First-principles data

crystal & symmetry & case & theory & remark & result & measured \\
\hline
Hf3Cr2Ga6 & Pmmn & (011) surface & learned potential, on a structure that it relaxed and DFT didn't & - & adsorption energy of OH by a learned potential, on a structure that it relaxed and DFT didn't -1.93 eV & - \\
PrAgAs2 & Pnma & - & r2SCAN+rVV10 & - & density 7.54 g/cm³; energy above competing phases -28 meV/atom; states at Fermi level 0.12 per eV per atom & - \\
rhombohedral Ba$_{3}$ZnO$_{4}$ & No. 167 & - & HSE06 with spin-orbit coupling where it matters, over all directions & - & mean electron mass 0.93 m_e & - \\
rhombohedral Sb$_{2}$AsSe$_{2}$ & No. 166 & - & r2SCAN+D4 & - & bulk modulus 37 GPa & - \\
Cs2SiS3 & C2/m & gap: HSE06, wavelength: 589, thickness: 500 & r2SCAN with independent particles and HSE06's gap & - & spread of the onset of absorption between polarisations 0.25 eV; absorption coefficient at 589 nm 0.00 per μm; limiting solar efficiency of a film 500 nm thick 0.0 %; electronic permittivity by independent particles 3.52; Abbe number 25.0 & - \\
tetragonal Mg$_{6}$CdZnO$_{8}$ & No. 123 & - & DFT-r2SCAN & - & net moment 0.00 μB/atom & - \\
Cd5OS4 & I-4m2 & - & r2SCAN+D4 & - & bulk modulus 69 GPa & - \\
trigonal Mg$_{2}$Ni$_{2}$Ta$_{2}$O$_{9}$ & No. 165 & - & r2SCAN+U+rVV10 & - & energy of formation -2.65 eV/atom & - \\
triclinic Hf$_{8}$Zr$_{7}$TaO$_{32}$ & No. 1 & - & DFT-r2SCAN & the magnetic order is undecided & largest atomic moment 0.35 μB; magnetisation 0.02 T; lead of parallel spins over the best other order 0.0 meV per magnetic atom & - \\
monoclinic CoTi$_{2}$S$_{4}$ & No. 12 & - & DFT-r2SCAN & - & density 4.12 g/cm³; cohesive energy 5.04 eV/atom; states at Fermi level 0.377 per eV per atom & - \\
tetragonal Y$_{3}$Si$_{2}$(001) surface & No. 127 & - & DFT-r2SCAN & on the Y side of (001), next to Y & barrier to splitting adsorbed N2 in r2SCAN 1.48 eV & - \\
monoclinic TaV$_{5}$C$_{3}$(010) surface & No. 12 & - & DFT-r2SCAN & - & surface energy 2.83 J/m2 & - \\
Zr15WO32 & P1 & - & DFT-r2SCAN & the magnetic order is undecided & net moment 0.04 μB/atom & - \\
cubic CaMg$_{3}$Zn$_{12}$S$_{16}$(100) surface & No. 217 & - & DFT-r2SCAN & - & surface energy 1.18 J/m2 & - \\
tetragonal Sc$_{5}$ZrCo$_{4}$(001) surface & No. 123 & - & RPBE & - & adsorption energy of C by RPBE -0.271 eV; adsorption energy of CH3 by RPBE 0.17 eV; adsorption energy of C less that of CH3 by RPBE -0.44 eV & - \\
LiCrSi2O6 & C2/c & (22-1) surface & r2SCAN+U & - & surface energy 1.44 J/m2 & - \\
orthorhombic La$_{2}$Ni$_{2}$Ag & No. 65 & - & RPA on RPBE's orbitals, for r2SCAN+rVV10's lowest face & - & surface energy by the RPA 1.01 J/m² & - \\
monoclinic Bi$_{2}$AlS$_{4}$Cl & No. 11 & - & HSE06+D3 & - & volume 25.0 Å³/atom & - \\
tetragonal Mg$_{3}$Ag$_{2}$ & No. 139 & - & r2SCAN+rVV10 & - & shear modulus 32 GPa; Young's modulus 81 GPa & - \\
tetragonal LaPdSb$_{2}$ & No. 129 & - & DFT-r2SCAN & - & energy of formation -0.98 eV/atom & - \\
triclinic KTe$_{2}$F$_{9}$(1$\bar{1}$0) surface & No. 2 & - & r2SCAN+rVV10 & - & surface energy 0.23 J/m2 & - \\
orthorhombic V$_{2}$Al$_{5}$Ge$_{5}$(001) surface & No. 63 & - & DFT-r2SCAN & on the first side of (001), N next to Al, H to Al and V & barrier to splitting adsorbed NH3 in r2SCAN 1.03 eV; barrier to splitting gaseous NH3 in r2SCAN 0.05 eV; transition-state energy for splitting NH3 in r2SCAN 0.052 eV & - \\
cubic Zr$_{6}$ZnGa(211) surface & No. 200 & - & DFT-r2SCAN & - & work function 3.64 eV & - \\
γ-TiCu & No. 129 & - & DFT-r2SCAN & - & density 6.56 g/cm³; energy above competing phases -10 meV/atom; cohesive energy 4.42 eV/atom; states at Fermi level 0.58 per eV per atom & TiCu (amorphous): density 6.25 g/cm³ \\